Computed values

r²SCAN gives Mo on Zn's site in wurtzite ZnO (space group P63mc) (charge +3, 1 unpaired electron) a nearest-neighbor Mo–O distance of 1.80 angstrom, a bond-stretching force constant k between Mo and its nearest O neighbor of 23.6 eV/Å², a 2nd to 3rd shortest Mo–O interatomic distance of 1.89 angstrom, a Mo–O stretching force constant for the 2nd to 3rd nearest O atoms of 14.0 eV/Å², an interatomic distance r(Mo–O) to the 4th closest O atom of 1.98 angstrom and a bond-stretching force constant k between Mo and its 4th closest O atom of 9.8 eV/Å².